Simulation summary

Q: What does optB88-vdW give for the (010) surface of AgAl3 (Pmmn) (6.0 Å film) (remark: doubtful)?
A: The density of states N(E) averaged over approximately EF ± 0.2 eV is 0.490 states/eV per atom.

Task: estimate the HSE06 result for the (11-20) surface plane of Pt-Sn-Bi compound Pt2SnBi (P-6m2) (d_slab = 4.2 Å) (remark: doubtful).
Answer: density of states N(E) averaged over approximately EF ± 0.2 eV 0.247 states/eV per atom